First-principles data

BaRhRuO6 [P312], at 600 K by r²SCAN => cubic forces at classical thermal displacements percent of harmonic 23, four phonon percent of heat carrying phonons scattering 14, tunnelling percent of conductivity 16
MgGaAlO4 [P4122], calculated at 600 K by r²SCAN => cubic forces at classical thermal displacements percent of harmonic 20, four phonon percent of heat carrying phonons scattering 4, tunnelling percent of conductivity 9
SrCaZnSbAs [Cmc21], at 600 K by r2SCAN+rVV10 => cubic forces at classical thermal displacements percent of harmonic 28, four phonon percent of heat carrying phonons scattering 11, tunnelling percent of conductivity 16
Sr3Te2S [P-3m1], calculated at 600 K by r2SCAN+rVV10 => cubic forces at classical thermal displacements percent of harmonic 28, four phonon percent of heat carrying phonons scattering 15, tunnelling percent of conductivity 8